Simulation summary

Crystal & Theory & Shortest interfacial C–Rh bond, adsorbate C to surface Rh [Å] & Shortest interfacial N–Rh bond, adsorbate N to surface Rh [Å] & Length of the C–N bond in the adsorbed state [Å] & Length of the N–H bond in the adsorbed state [Å] & Carbon–carbon bond length in the adsorbate [Å] & Largest C-H bond length inside the adsorbate [Å] \\
\hline
CH2CNHC adsorbed on Rh(111) & rev-vdW-DF2 & 1.93 & 2.29 & 1.42 & 1.03 & 1.44 & 1.10 \\